Simulation summary

| compound | case | theory | remark | result |
|---|---|---|---|---|
| monolayer H-MoTe2 on a polar monolayer of CuInP2S6 | √3×√3 on 1×1 cells, rotated by 30°, the polar layer strained to fit, the polar layer's dipole towards H-MoTe2, which lies on its side with the Cu | r2SCAN+rVV10 | not checked against measurements | interlayer binding energy per unit area 20.10 meV/Å^2; interlayer spacing d (between the facing atomic planes) 3.370 Å; electrostatic potential step ΔV (upper minus lower vacuum) 0.603 V; electron transfer from the polar layer to H-MoTe2 -2.05 ×10¹² cm⁻² |
| stack of α-In2Se3 (fourfold side down), α-In2Se3 (fourfold side down) and α-In2Se3 (fourfold side up) (bottom to top) in AbBcA BcCaB CbAaC stacking | stacking listed bottom to top, anions in uppercase | optB86b-vdW | not checked against measurements; rough, as the gap is nearly or fully closed | binding energy per pair of adjacent layers 20.28 meV/Å^2; electrostatic potential jump from the vacuum below to the vacuum above -665.0 mV; P_2D (out of plane, positive upward) -5.888 pC/m |